DFT results

With DD-PBE0 on HSE06 geometries, we obtain for a substitutional Ca impurity at the Ga site paired with a substitutional Fe impurity at the Ga site in wurtzite GaN (charge +1, spin 5/2, about Cs symmetry, nucleus: Ga with 4 N at 1.92 to 1.97 Å, 5.29 Å from the atom with the most spin) (remark: the ground state is unsure) a ⁶⁹Ga quadrupole coupling constant of 20.9 MHz and a net spin within the atom's Voronoi cell of -0.006 electrons.

Calculations on Fe on Ga's site next to Sn on Ga's site in beta-Ga2O3 (C2/m) (charge +1, spin 5/2, on the Ga site with 6 O at a mean 2.00 Å and the Ga site with 6 O at a mean 2.00 Å, about C1 symmetry, nucleus: Ga with 4 O at 1.83 to 1.86 Å, 3.26 Å from the atom with the most spin) with r2SCAN on HSE06 geometries yield a ⁶⁹Ga quadrupole coupling constant of 13.9 MHz and a net spin within the atom's Voronoi cell of 0.007 electrons.